At the RPBE//rev-vdW-DF2 level, MoOBr adsorbed on Mo(111) (remark: the same calculation in rev-vdW-DF2 missed its lab check on binding energies) shows a harmonic free energy of adsorption at 10 Pa (200 °C) of -4.10 eV, a harmonic free energy of adsorption at 10 Pa (300 °C) of -3.81 eV and a harmonic free energy of adsorption at 10 Pa (400 °C) of -3.51 eV.
According to ωB97M-V//ωB97X-D3(BJ), the gas-phase dissociation ZnMe(OAc)⁺ → Zn(OAc)⁺ + CH3 (remark: not checked against measurements) has a dissociation energy at 0 K of 1.50 eV.
According to r²SCAN, carbon incorporated on the gallium sublattice (C_Ga) in monoclinic gallium sesquioxide (tetrahedral Ga site, +1 charge state, off-center C) has a displacement of C from the lattice site of 0.56 Å.
According to B2GP-PLYP-D3(BJ)//ωB97X-D3(BJ), the gas-phase dissociative ionization e⁻ + iPrCpH → iPrCp⁺ (rearranged) + H + 2 e⁻ (parent molecule: 1-isopropylcyclopentadiene) (remark: this method's mean absolute error is over its lab check's limit) has a thermochemical threshold energy at 0 K of 10.37 eV.
At the PBEsol (partly with r2SCAN force constants) + T-matrix and Boltzmann transport level, lithium incorporated on the carbon sublattice (Li_C) in 4H-carborundum (4H crystal with 1E20 cm-3 defects of charge +3, Li shifted off the k-type C site as in a vacancy-interstitial complex, carrier-phonon scattering omitted, orientation-averaged) (remark: the same calculation in r2SCAN missed its lab check on dopants that give free carriers; the defect's scattering is probably a little low; from a small supercell, whose images affect the defect strongly) shows a lattice thermal conductivity at 300 K (with only the defect's force-constant change) of 154 W/(m K).
At the LAK on r2SCAN geometries level, an O atom (bonded to 2 Ga and 1 Zn; 3.20 Å from the defect) at interstitial H (charge +1; as a hydroxyl; nearest metals Zn at 2.4 Å, In at 2.5 Å, Zn at 2.6 Å, In at 2.7 Å and Ga at 3.0 Å) in amorphous 4:2:3 indium-gallium-zinc oxide (remark: such values missed their lab check; a learned potential made the glass) shows a quadrupole coupling C_Q of ¹⁷O of 5.48 MHz.
At the r2SCAN+rVV10 level, H adatom on a bare Ir(111) slab (coverage of 0.98 × 10¹⁴ cm⁻²) shows a net Bader charge on the adsorbate of -0.06 e, a work function change on adsorption of -0.02 eV and a magnitude of the adsorbate's Hirshfeld spin moment of 0.00 μB.
At the PBEsol level, a 3-atom Cu cluster on Ru(0001), with a full layer of H in fcc hollows (lowest-energy structure found, unreacted with the surface) (remark: the same calculation in r2SCAN+rVV10 missed its lab check; rests on an intact structure that is metastable against reacting with the surface) shows an energy to detach one atom as an isolated adatom of 0.94 eV.
At the r2SCAN+rVV10 level, the etch step (*O)Si(CH3)3 + FNO(g) → (*O)SiF(CH3)2 + CH3(NO)(g) (FNO replacing CH3) on (101) surface of α-cristobalite SiO₂ bearing 2.4 trimethylsiloxy and 2.4 OH groups per nm² (cell area 1.63 nm²) (remark: this method missed its lab check on barriers; a lower path may exist) shows an activation barrier (from the adsorbed state) of 1.18 eV, a transition-state energy (relative to the separated reactants) of 1.05 eV and an overall barrier (largest rise from any state to a later one, desorption included) of 1.18 eV.
At the HSE06 on r2SCAN+rVV10 geometries level, GaN:Gd (16.7 cat%), layered hexagonal structure with the layers fixed flat (film constrained in plane to the (0001) net of the wurtzite phase, equibiaxial strain +3%, alloy modeled by one Ga₄₀Gd₈N₄₈ SQS) (remark: not checked against measurements; 4f levels left out) shows a highest filled level relative to the wurtzite film's (aligned at the anions) of 0.43 eV and a lowest empty level relative to the wurtzite film's (aligned at the anions) of 0.15 eV.
At the HSE06 on r2SCAN geometries level, an O atom (bonded to 2 In and 1 Ga; 3.06 Å from the defect) at interstitial H (charge +1; as a hydroxyl; nearest metals In at 2.6 Å, In at 2.6 Å, In at 2.9 Å, Ga at 3.1 Å and In at 3.1 Å) in amorphous InGaZnO4 of low density (5.24 g/cm³) (remark: such values missed their lab check; a learned potential made the glass) shows a quadrupole coupling C_Q of ¹⁷O of 4.42 MHz.
According to HSE06, a substitutional nitrogen impurity (N_C) in cubic diamond (carbon) (remark: the host's gap may be too narrow; this method missed its lab check) has a transition level above valence band (+1/0) of 3.45 eV, a transition level below conduction band (+1/0) of 1.85 eV, a transition level above valence band (0/-1) of 4.55 eV and a transition level below conduction band (0/-1) of 0.75 eV. In experiments on C (diamond, Fd-3m), the defect level below the conduction band is 1.7 eV (for N, donor, deep level).
At the PBE0-D3(BJ) level, the gas-phase reaction TaCpCl4 → TaCl4 + Cp shows a shortest Ta-C distance to the leaving ligand in the reactant of 2.403 Å, a longest Ta-C distance to the leaving ligand in the reactant of 2.422 Å, a total Wiberg-Mayer bond order to the leaving ligand of 1.51, a Bader charge on the leaving ligand in the reactant of -0.18 e and an electronic dissociation energy to unrelaxed fragments of 474 kJ/mol.
According to r²SCAN, a Ga atom (bonded to 4 O; 2.99 Å from the defect) at an O vacancy holding one H (charge +1; as H on metal; the missing O was bonded to 3 In and 1 Ga; nearest metals Ga at 1.8 Å, In at 2.3 Å, In at 2.4 Å, Ga at 3.2 Å and In at 3.3 Å) in indium gallium oxide (amorphous, 1 In per 1 Ga) (remark: such values missed their lab check; a learned potential made the glass) has a quadrupole coupling C_Q of ⁷¹Ga of 9.9 MHz and a field-gradient asymmetry η of 0.69.
At the PBEsol ΔSCF on r2SCAN geometries level, a vacancy on the nitrogen sublattice paired with gallium incorporated on the aluminum sublattice (V_N–Ga_Al) in wurtzite aluminium nitride (charge -1, atom: Ga with 3 N at 2.01 to 2.04 Å, part of the defect) (remark: such values missed their lab check, which had only other elements) shows a core-level Ga 2p binding-energy shift (relative to Ga on Al's site at charge 0) of -1.34 eV.
At the RPBE//r2SCAN+rVV10 level, the removal of one surface atom as InCl3(g) on InP(110) slab, initially bare, with Cl surface coverage of 4.1 atoms per square nanometre (cell area 1.47 nm²) (remark: not checked against measurements; a rebuilt layer, which a real surface needn't reach; an upper bound) shows a removal energy (at the easiest site found, with any ligands taken from the surface) of 2.49 eV.
At the HSE06 on r2SCAN geometries level, an O atom (bonded to 3 In; 2.96 Å from the defect) at an O vacancy holding two H (charge 0; as two H on metals; the missing O was bonded to 3 In and 1 Zn; nearest metals In at 2.1 Å, In at 2.1 Å, In at 2.1 Å, In at 3.3 Å and In at 3.8 Å) in amorphous 4:1:1 indium-gallium-zinc oxide (remark: such values missed their lab check; a learned potential made the glass; includes a lasting rearrangement of the glass) shows a quadrupole coupling C_Q of ¹⁷O of 4.66 MHz.
At the LAK on r2SCAN geometries level, an O atom (bonded to 1 In, 1 Ga and 1 Zn at 1.82 to 2.06 Å) in amorphous 2:1:2 indium-gallium-zinc oxide (defect-free, melt-quenched sample 1) (remark: such values missed their lab check; a learned potential made the glass; the sign means little, as η is near 1) shows a quadrupole coupling C_Q of ¹⁷O of 4.61 MHz.
According to r2SCAN+rVV10, SiMe3(OEt) adsorbed on hydroxylated monoclinic HfO2(-111), with 2.3 terminal OH and 2.3 bridging OH per nm² (molecular adsorption, coverage 0.76 nm⁻²) has a shortest bond from adsorbate O to surface Hf of 2.40 Å, a largest change in Si-O bond length on adsorption of 0.072 Å, a largest change in C-O bond length on adsorption of 0.047 Å and a largest change in C-H bond length on adsorption of -0.013 Å.
According to HSE06, N_O in amorphous In-Ga-Zn-O (In:Ga:Zn = 3:2:1) (site: O, original bond lengths: O–Ga 1.85 and 1.97 Å, O–In 2.25 and 2.63 Å) (remark: a learned potential made the glass; not checked against measurements, and a related check on crystals missed; a single hole may be bound too weakly; one site in one model) has a transition level below conduction band (+1/0) of 1.27 eV and a transition level above valence band (+1/0) of 1.23 eV.
At the rev-vdW-DF2 level, CO adsorbed on Al/Ni-terminated NiAl(110) shows a zero-point energy change on adsorption of 0.07 eV, a net Bader charge on the adsorbate of -0.26 e, a work function change on adsorption (one adsorbate per 0.94 nm²) of 0.10 eV and a highest harmonic wavenumber of the adsorbate of 1983 cm-1.
According to scalar-relativistic r2SCAN, the phosphorus–osmium neutral-atom pair in isolation (pair potential normalized to the Coulomb repulsion of the bare nuclei, lowest electronic state obtained) (remark: not checked against measurements; lacks spin-orbit coupling, which matters here) has a screening function (0.9 Å apart) of 0.0107, a screening function (1 Å apart) of 0.00731, a screening function (1.1 Å apart) of 0.00493, a screening function (1.2 Å apart) of 0.00329, a screening function (1.3 Å apart) of 0.00213 and a screening function (1.4 Å apart) of 0.00125.
According to r2SCAN+rVV10, Zr(NMe2)4 adsorbed on bare Ta(110) (molecular adsorption, coverage 0.81 nm⁻²) (remark: this method missed its lab check) has an adsorption energy (negative if bound) of -3.69 eV.
At the r²SCAN level, an O atom (bonded to 1 In and 3 Zn; 2.86 Å from the defect) at an O vacancy (charge 0; the missing O was bonded to 4 Zn; nearest metals Zn at 1.5 Å, Zn at 1.8 Å, Zn at 2.0 Å, Zn at 2.4 Å and Zn at 3.2 Å) in indium zinc oxide (amorphous, 1 In per 5 Zn) (remark: not checked against measurements; a learned potential made the glass; with the core hole its sign may differ) shows an initial-state O 1s binding-energy shift (relative to its element's mean in the defect-free film) of 0.36 eV and an initial-state O 1s binding-energy shift (relative to the same atom without the defect) of 0.16 eV.